First-principles data

Task: estimate the LAK on r2SCAN geometries result for an O atom (of a hydroxyl; neighbours Zn at 1.98 Å (which has 4 O), Zn at 2.02 Å (4 O), Zn at 2.03 Å (4 O); H at 1.008 Å; 1.01 Å from the defect) at interstitial H (charge +1; as a hydroxyl; nearest metals Zn at 2.4 Å, Zn at 2.5 Å, Zn at 2.5 Å, Zn at 2.6 Å and Zn at 2.6 Å) in amorphous Ga-Zn oxide (Ga:Zn = 1:5) (remark: such values missed their lab check; a learned potential made the glass).
Answer: C_Q (e²qQ/h) of ¹⁷O -4.37 MHz and quadrupolar asymmetry parameter ηQ 0.68

Q: What does DD-PBE0 on HSE06 geometries give for a F_O-Zn_Sn pair in rutile tin dioxide (space group P42/mnm, tetragonal) (charge 0, spin 1/2, about Cs symmetry, nucleus: Sn with 6 O at 1.99 to 2.16 Å, 2.16 Å from the atom with the most spin)?
A: The local spin population from Voronoi analysis is -0.006 electrons.

Q: What does transition-state theory on RPBE//r2SCAN+rVV10 give for the etch step (*N)2(*NH)SiH + HF(g) + H2O(g) → (*N)2(*NH)SiF + H2(g) + H2O(g) (HF replacing H, with H2O as the proton's relay) on β-Si3N4(0001) with surface group densities of 6.0 nm⁻² for NH2 and 6.0 nm⁻² for NH (periodic slab with a lateral area of 1.50 nm²) (remark: r2SCAN+rVV10 missed its lab check on barriers; a higher saddle may lie on the way)?
A: The log base 10 of the per-second reaction rate constant of the adsorbed species at 25 °C is -20.9, the log base 10 of the per-second reaction rate constant of the adsorbed species at 250 °C is -6.5 and the log base 10 of the per-second reaction rate constant of the adsorbed species at 600 °C is 1.2.

Task: estimate the optB88-vdW//rev-vdW-DF2 result for SiH3Cl(ads) → SiH3(ads) + Cl(ads) over Si-precovered (14.4 per nm²) Ru/Si-terminated RuSi(110) of the CsCl type (simulation cell of 0.97 nm² in the surface plane) (remark: the same calculation in rev-vdW-DF2 missed its lab check on clean surfaces' barriers; the surface itself rearranges).
Answer: reverse Ea relative to isolated adsorbed products 1.55 eV

Q: What does r2SCAN give for a Si_Hf-Si_Hf pair in tetragonal HfSiO4 (hafnium silicate) (space group I41/amd, tetragonal) (defect charge of 0) (remark: such values missed their lab check)?
A: The initial-state O 1s core-level shift (CLS) in binding energy vs. pristine bulk, mean over 2 atoms 1.3 Å from the defect centre is -0.17 eV, the initial-state O 1s core-level shift (CLS) in binding energy vs. pristine bulk, mean over 2 atoms 2.4 Å from the defect centre is 0.28 eV, the initial-state ΔEB(O 1s) w.r.t. perfect crystal (avg. of 2 atoms at r = 2.8 Å from defect center, lower-valued of 2 site types at this r) is -1.29 eV, the mean O 1s BE shift vs. defect-free bulk in the initial-state approximation (2 atoms 2.8 Å from the defect centre, higher-valued of 2 groups at this distance) is 0.84 eV, the initial-state O 1s core-level shift (CLS) in binding energy vs. pristine bulk, mean over 2 atoms 3.4 Å from the defect centre is 0.27 eV and the initial-state ΔEB(O 1s) w.r.t. perfect crystal (avg. of 2 atoms at r = 3.7 Å from defect center, lower-valued of 2 site types at this r) is -1.01 eV.

Q: What does optB88-vdW//rev-vdW-DF2 give for the Al(C2H5)3* → Al(C2H5)2* + C2H5* step on a mixed Al/Sc-terminated Al3Sc(111) slab carrying 5.2 co-adsorbed C2H5 per nm² beforehand (simulation cell of 1.16 nm² in the surface plane) (remark: the same calculation in rev-vdW-DF2 missed its lab check on clean surfaces' barriers; the layer rearranges into a higher form than its reference, and a lower one may exist; it binds differently on the clean surface)?
A: The ΔΔE_TS (covered − clean, each vs. gas phase) is 2.43 eV.

Q: What does ωB97X-D3(BJ) give for the gas-phase oxidative addition Co(CO)3 + HBr → CoHBr(CO)3 (remark: the path may end in a higher isomer of the product)?
A: The separation in the product of the bromine and hydrogen atoms whose bond was cleaved is 3.79 Å, the MBO of the broken Br–H bond in the product is 0.03, the Co-Br distance in the product (new bond) is 2.35 Å, the Mayer's bond order for the new cobalt-bromine bond in the reaction product is 0.87, the Co-H distance in the product (new bond) is 1.48 Å and the Mayer's bond order for the new cobalt-hydrogen bond in the reaction product is 0.80.

Q: What does r2SCAN give for Ga migration by the vacancy mechanism in NbC (space group Fm-3m) (on C's site, paired with a vacancy of C, rich limits set by the pure elements or spontaneous vacancies, ignoring other compounds) (remark: this method missed its lab check; diffusion in real samples may be far faster)?
A: The diffusion activation energy at the equilibrium vacancy concentration under Nb-rich conditions is 2.72 eV and the diffusion activation energy at the equilibrium vacancy concentration under C-rich conditions is 2.78 eV.

Task: estimate the r2SCAN-D4/SMD//B3LYP-D4 with 12 explicit outer waters result for the reaction [Co(C2H7O7P2)(H2O)4]²⁺ ⇌ [Co(C2H6O7P2)(H2O)4]⁺ + H⁺ in aqueous solution (ligand, in any protonation state: 1-hydroxyethane-1,1-diphosphonate) (remark: the same calculation in ωB97M-V/SMD missed its lab check; the method's mean absolute error on like measurements is 2.6 log units; a species may have a lower form).
Answer: acidity constant pK_a at 25 °C -1.5

Q: What does harmonic transition-state theory on r2SCAN+rVV10//rev-vdW-DF2 give for the reaction cyclo[C(CH3)CH(Si)CHCHCH]* → (MeCp)* + Si* on Sc/Si-terminated ScSi(010) (axes c < a < b) (remark: the same calculation in rev-vdW-DF2 missed its lab check on barriers; no saddle, as the path falls straight to the products)?
A: The lg(k_fwd/s⁻¹) at 200 °C is 11.2, the lg(k_fwd/s⁻¹) at 300 °C is 11.4, the lg(k_fwd/s⁻¹) at 400 °C is 11.5 and the log10 of the reverse rate constant in s⁻¹ at 300 °C, per site at unit coverages is -2.3.

Task: estimate the r2SCAN result for an unsupported Ø 1.47 nm nanowire with [100] axial orientation, made of cubic Os-Al compound OsAl (space group Pm-3m, cubic) (38 atoms per unit cell, composition Al19Os19) (remark: this method missed its lab check on elements' work functions; magnetic here, unlike the bulk, perhaps spuriously).
Answer: electron work function 4.56 eV

Task: estimate the HSE06 result for an interfacial N dangling bond backed by three Ga, with F added, in Al2SiO5/GaN(0001) (at a depth of 1.2 Å in GaN, measured from interface 2 between its N face (000-1) and Al2SiO5) (remark: one site in one model; the passivant doesn't stay bonded at the defect; the defect moves or rebonds away from this site; its depth differs with its charge; this method missed its lab check).
Answer: A_iso(14N) of the atom with the highest spin population, q = -1 37.3 MHz